[RPBE//rev-vdW-DF2] CH3NH2(ads) on Al3Sc(111) with Al/Sc termination (remark: the same calculation in rev-vdW-DF2 missed its lab check): adsorption energy E_ads (negative = bound) = -0.65 eV, E_form (ref. CH4(g), NH3(g), H2(g)) = 0.51 eV
[optB88-vdW//r2SCAN+rVV10] methylated amorphous SiO2 as a model for SiOCH, with 2.8 Si–CH3 nm⁻² and 1.4 OH nm⁻², reaction O-H* + PCl3 → O-PCl2* + HCl, A = 1.45 nm² per cell (remark: not checked against measurements; one patch of a glass that a learned potential made; the slab may have a lower form): ΔE_rxn (separated reactants → adsorbed products) = -0.67 eV, reaction energy including product desorption, relative to the separated reactants = -0.32 eV, ΔE_des (gaseous product) = 0.35 eV
[B2GP-PLYP-D3(BJ)//ωB97X-D3(BJ)] H atom loss from gaseous RhHCl to form RhCl (remark: not checked against measurements): bond dissociation energy D_0 = 2.45 eV
[ωB97M-V//ωB97X-D3(BJ)] gas-phase cleavage of the parent ion C2H3⁺ into the fragment ion CH2C⁺ and atomic H, parent molecule: vinyl radical (remark: not checked against measurements): reaction energy for dissociation at 0 K = 6.00 eV
[harmonic transition-state theory on optB88-vdW//rev-vdW-DF2] *WOBr2 → *WOBr + *Br over W(110) (remark: the same calculation in rev-vdW-DF2 missed its lab check on barriers; an earlier saddle may be higher): log10 of the forward rate constant in s⁻¹ at 200 °C = 13.0, log10 of the forward rate constant in s⁻¹ at 300 °C = 12.9, log10 of the forward rate constant in s⁻¹ at 400 °C = 12.8, log10 of the reverse reaction rate per site in s⁻¹ at unit coverages and 300 °C = 4.3
[LAK ΔSCF on r2SCAN geometries] amorphous ZrO2 between TiN(001) electrodes with 5.2 more O per nm², Ti atom (bonded to 2 O at 1.92 to 2.00 Å and 4 N at 2.10 to 2.29 Å; 0.6 Å outside the electrode's outer plane) in a stack (remark: atoms' shifts narrowly missed their lab check; one small model of the interface): titanium 2p3/2 photoelectron binding energy Eb below the Fermi level, calibrated to one experimental reference line = 456.24 eV, ΔBE (Ti 2p, vs. electrode-interior mean) = 1.28 eV
[GGA-PBEsol] single Ir adatom on bare wurtzite ZnO(10-10), without surface reaction (remark: the same calculation in r2SCAN+rVV10 missed its lab check; rests on an intact structure that is metastable against reacting with the surface): adsorption energy relative to the isolated gas-phase atom (positive = exothermic) = 3.07 eV
[ωB97M-V//ωB97X-D3(BJ)] gas-phase dissociation GaCl2(StBu)⁻ → GaCl(StBu)⁻ + Cl (remark: not checked against measurements): reaction energy for dissociation at 0 K = 3.07 eV
[r2SCAN + spin-orbit coupling] tetragonal La2MgNi2 intermetallic (space group #127), at the r2SCAN equilibrium geometry: ballistic conductance per unit area across the (001) plane = 0.469 ×10¹⁵ S/m², ballistic conductance per unit area across the (100) plane = 0.379 ×10¹⁵ S/m², ballistic conductance per unit area across the (110) plane = 0.381 ×10¹⁵ S/m², ballistic conductance per unit area across the (101) plane = 0.470 ×10¹⁵ S/m², ballistic conductance per unit area across the (111) plane = 0.460 ×10¹⁵ S/m²
[PBEsol ΔSCF on r2SCAN geometries] wurtzite AlN (space group P63mc), C on N's site, charge -1, atom: Al with 1 C at 1.89 Å and 3 N at 1.91 to 1.92 Å, 1.9 Å from the defect (remark: such values missed their lab check, which had only other elements): Al 2p binding energy shift with respect to the pristine bulk = -1.23 eV
[HSE06 ΔSCF on r2SCAN geometries] alpha-gallium nitride, pair made of a substitutional B impurity at the Ga site and a substitutional Mg impurity at the Ga site, charge -1, atom: N with 1 B at 1.59 Å, 2 Ga at 1.96 to 1.97 Å and 1 Mg at 2.09 Å, 1.6 Å from the defect (remark: such values missed their lab check): N 1s binding energy shift with respect to the pristine bulk = -0.79 eV
[ωB97M-V//ωB97X-D3(BJ)] gas-phase dissociation Ti(NMe2)(OH)2 → Ti(NMe2)(OH) + OH (remark: not checked against measurements): bond dissociation energy D_0 = 5.27 eV